Simulation summary

transition-state theory on r²SCAN+rVV10 (no better than guessing on published processes) predicts that the initial uptake of bis(diethylamino)silane after the inhibitor aniline (100 Pa; a full layer wherever it stays) on clean W(110) vs. a-Si3N4 bearing 4.3 NH2/nm² and 4.3 NH/nm² (precursor pressure of 10 Pa) (remark: this method missed its lab check on sticking probabilities; first steps on ideal surfaces, not a film's selectivity; one patch of a glass that a learned potential made; the slab has a lower form; this approach missed its lab check on selectivity; uptake on W(110) may be too high) has a log10 of the W(110)/Si3N4 uptake rate ratio at 150 °C of 13.0, a log10 of the W(110)/Si3N4 uptake rate ratio at 250 °C of 11.9 and a log10 of the W(110)/Si3N4 uptake rate ratio at 350 °C of 11.2.